Compound & System & Method & Remark & +2/0 trap level above the valence band edge of 4H-SiC [eV] \\
\hline
Si vacancy with added 2 H near the interface of nitrided SiO2 on 4H-SiC(11-20) & interface 1, depth 2.2 Å on the 4H-SiC side & HISS & one site in one model; the defect moves or rebonds away from this site; includes a wider rearrangement of the stack; a broken-symmetry spin state; the same calculation in HSE06 missed its lab check & 0.76 \\